DFT (LDA) run on rutile TiO₂/GeO₂ (001) superlattice, alternating 2 and 1 cation planes, zero stress (remark: not checked against measurements) finished: formation energy from 0.667 rutile TiO₂ and 0.333 rutile GeO₂ = 76.8 meV per formula unit